Computed values

| Formula | Case | Functional | Remark | Result |
|---|---|---|---|---|
| α-cristobalite SiO2(101) with 4.9 single silanols per nm² | C atom (in C8H17FeN2; bonded to H, N and 2 C; one of 2 alike) of the adsorbed product of the step O-H* + Fe(iPr-amd)2 → O-Fe(iPr-amd)* + HiPr-amd (iPr-amd = N,N'-diisopropylacetamidinato), coverage 0.61 per nm² | HSE06 ΔSCF on r2SCAN+rVV10 geometries | its lab check passed, but had no case like this; the product may have lower forms; less sure, as electrons probably drifted into a level that the hole pulls down | C 1s binding energy (referenced to the vacuum level of the adsorbate-free surface, calibrated to one measured line) 290.95 eV |
| bare m-HfO2(001) surface | C atom (bonded to H and 3 F) of intact adsorbed CHF3, θ = 0.95 nm⁻² | PBEsol ΔSCF on r2SCAN+rVV10 geometries | its lab check passed, but had no case like this; the surface is metastable, as it has a lower form; a bond of the surface opens; less sure, as electrons probably drifted into a level that the hole pulls down | C 1s binding energy (referenced to the vacuum level of the adsorbate-free surface, calibrated to one measured line) 298.76 eV |
| Si(100)-(2×1), with one Cl on each dimer atom | C atom (in CH3; bonded to 3 H, and to Si of the surface) of reacted Hf(MeCp)2Me(OMe) (split into C13H17ClHfO (with Cl from the slab, with no bond to the surface) and CH3 (on Si)), coverage 0.42 per nm² | r2SCAN ΔSCF on r2SCAN+rVV10 geometries | its lab check passed, but had no case like this; other products may be lower | C 1s binding energy (referenced to the vacuum level of the adsorbate-free surface, calibrated to one measured line) 288.97 eV |
| hydroxylated anatase TiO2(001), with 4.7 terminal OH per nm² | C atom (in C6H16N2Ti; bonded to 3 H and C; one of 2 alike) of the adsorbed product of the step O-H* + O-Ti(NEtMe)3* → (O)2Ti(NEtMe)2* + HNEtMe (earlier: Ti(NEtMe)4 binds at O-H and loses NEtMe as HNEtMe), coverage 0.78 per nm² | PBEsol ΔSCF on r2SCAN+rVV10 geometries | its lab check passed, but had no case like this; the real surface's full reconstruction is left out; the product may have lower forms | C 1s binding energy (referenced to the vacuum level of the adsorbate-free surface, calibrated to one measured line) 290.29 eV |
| p(2×2)-O/Ir(111) (0.25 ML, fcc hollow) | C atom (bonded to 3 H and B; one of 3 alike) of intact adsorbed BMe3, θ = 0.98 nm⁻² | RPBE ΔSCF on r2SCAN+rVV10 geometries | its lab check passed, but had no case like this | C 1s binding energy (referenced to the Fermi level, calibrated to one measured line) 282.04 eV |
| hydroxylated monoclinic ZrO2(-111) surface (4.5 bridging OH/nm²) | C atom (bonded to 2 H, C and S) of intact adsorbed BuSH, θ = 0.75 nm⁻² | HSE06 ΔSCF on r2SCAN+rVV10 geometries | its lab check passed, but had no case like this; at best metastable, as a reacted form is lower; a bond of the surface opens | C 1s binding energy (referenced to the vacuum level of the adsorbate-free surface, calibrated to one measured line) 290.17 eV |
| pristine tantalum (110) substrate | C atom (in CO; bonded to O, and to 4 Ta of the surface) of the adsorbed product of the step Mo(CO)6 → Mo(CO)5* + CO*, θ = 0.81 nm⁻² | r2SCAN ΔSCF on r2SCAN+rVV10 geometries | its lab check passed, but had no case like this; the product may have lower forms | C 1s binding energy (referenced to the Fermi level, calibrated to one measured line) 284.06 eV |
| clean β-Si3N4(0001) slab | C atom (bonded to 3 H and C; 4.3 Å above the adsorbate-free surface's top heavy atom; one of 2 alike) of intact adsorbed SiH3(NiPr2), θ = 0.67 nm⁻² | HSE06 ΔSCF on r2SCAN+rVV10 geometries | its lab check passed, but had no case like this; the surface is metastable, as it has a lower form; at best metastable, as a reacted form is lower | C 1s binding energy (referenced to the vacuum level of the adsorbate-free surface, calibrated to one measured line) 291.21 eV |